Computed values

| Crystal | Symmetry | Case | Theory | Result |
|---|---|---|---|---|
| InSbSe4 | #10 | temperature: 300 | r2SCAN+rVV10 | 4ph scattering rate Γ_4ph normalised by the total rate for heat-carrying modes at room temperature (BTE with r2SCAN force constants) 5.5 %; phonon mean free path at which the normalized cumulative κL reaches 0.5 (BTE with r2SCAN, T = 300 K) 28.0 nm |
| Sr3Ag2O5 | #119 | temperature: 300 | r2SCAN meta-GGA | 4ph scattering rate Γ_4ph normalised by the total rate for heat-carrying modes at room temperature (BTE with r2SCAN force constants) 14.3 %; phonon mean free path at which the normalized cumulative κL reaches 0.5 (BTE with r2SCAN, T = 300 K) 5.4 nm |
| CeV2O5 | #55 | temperature: 300 | r2SCAN meta-GGA | 4ph scattering rate Γ_4ph normalised by the total rate for heat-carrying modes at room temperature (BTE with r2SCAN force constants) 3.3 %; phonon mean free path at which the normalized cumulative κL reaches 0.5 (BTE with r2SCAN, T = 300 K) 44.2 nm |
| TlY5Te5 | #8 | temperature: 300 | r2SCAN meta-GGA | 4ph scattering rate Γ_4ph normalised by the total rate for heat-carrying modes at room temperature (BTE with r2SCAN force constants) 6.0 %; phonon mean free path at which the normalized cumulative κL reaches 0.5 (BTE with r2SCAN, T = 300 K) 46.7 nm |
| ScGeTe4 | #36 | - | r2SCAN+D4 | 4ph scattering rate Γ_4ph normalised by the total rate for heat-carrying modes at room temperature (BTE with r2SCAN force constants) 9.4 %; phonon mean free path at which the normalized cumulative κL reaches 0.5 (BTE with r2SCAN, T = 300 K) 15.9 nm |
| Na4CuO3 | #9 | temperature: 300 | r2SCAN meta-GGA | 4ph scattering rate Γ_4ph normalised by the total rate for heat-carrying modes at room temperature (BTE with r2SCAN force constants) 26.2 %; phonon mean free path at which the normalized cumulative κL reaches 0.5 (BTE with r2SCAN, T = 300 K) 1.7 nm |
| Co2VAl | Fm-3m | temperature: 300 | r2SCAN meta-GGA | 4ph scattering rate Γ_4ph normalised by the total rate for heat-carrying modes at room temperature (BTE with r2SCAN force constants) 8.0 %; phonon mean free path at which the normalized cumulative κL reaches 0.5 (BTE with r2SCAN, T = 300 K) 69.1 nm |
| CrGeO4 | Cmmm | temperature: 300 | r2SCAN meta-GGA | 4ph scattering rate Γ_4ph normalised by the total rate for heat-carrying modes at room temperature (BTE with r2SCAN force constants) 3.1 %; phonon mean free path at which the normalized cumulative κL reaches 0.5 (BTE with r2SCAN, T = 300 K) 38.9 nm; lattice thermal conductivity enhancement on isotopic purification at room temperature (r2SCAN) 2.38 % |
| Ho2C2Te | C2/m | temperature: 300, grain: 1 | r2SCAN meta-GGA | 4ph scattering rate Γ_4ph normalised by the total rate for heat-carrying modes at room temperature (BTE with r2SCAN force constants) 13.9 %; phonon mean free path at which the normalized cumulative κL reaches 0.5 (BTE with r2SCAN, T = 300 K) 22.2 nm |
| La2SiP | #12 | temperature: 300 | r2SCAN meta-GGA | 4ph scattering rate Γ_4ph normalised by the total rate for heat-carrying modes at room temperature (BTE with r2SCAN force constants) 5.2 %; phonon mean free path at which the normalized cumulative κL reaches 0.5 (BTE with r2SCAN, T = 300 K) 53.4 nm |
| Cu3AlSe4 | #121 | temperature: 300, grain: 1 | r2SCAN meta-GGA | 4ph scattering rate Γ_4ph normalised by the total rate for heat-carrying modes at room temperature (BTE with r2SCAN force constants) 18.2 %; phonon mean free path at which the normalized cumulative κL reaches 0.5 (BTE with r2SCAN, T = 300 K) 136.7 nm |
| stannite-type Cu2ZnGeTe4 | - | temperature: 300 | r2SCAN meta-GGA | 4ph scattering rate Γ_4ph normalised by the total rate for heat-carrying modes at room temperature (BTE with r2SCAN force constants) 16.6 %; phonon mean free path at which the normalized cumulative κL reaches 0.5 (BTE with r2SCAN, T = 300 K) 156.5 nm |
| Bi10Se3 | R-3m | - | r2SCAN+D4 | 4ph scattering rate Γ_4ph normalised by the total rate for heat-carrying modes at room temperature (BTE with r2SCAN force constants) 24.6 %; phonon mean free path at which the normalized cumulative κL reaches 0.5 (BTE with r2SCAN, T = 300 K) 12.7 nm |
| Sr4Al6O12Te sodalite | - | - | r2SCAN meta-GGA | 4ph scattering rate Γ_4ph normalised by the total rate for heat-carrying modes at room temperature (BTE with r2SCAN force constants) 12.5 % |
| PrGaTe2 | #63 | temperature: 300 | r2SCAN+rVV10 | 4ph scattering rate Γ_4ph normalised by the total rate for heat-carrying modes at room temperature (BTE with r2SCAN force constants) 9.8 %; phonon mean free path at which the normalized cumulative κL reaches 0.5 (BTE with r2SCAN, T = 300 K) 25.8 nm |
| Cu2HgGeTe4 | #82 | temperature: 300 | r2SCAN+rVV10 | 4ph scattering rate Γ_4ph normalised by the total rate for heat-carrying modes at room temperature (BTE with r2SCAN force constants) 18.8 %; phonon mean free path at which the normalized cumulative κL reaches 0.5 (BTE with r2SCAN, T = 300 K) 74.5 nm |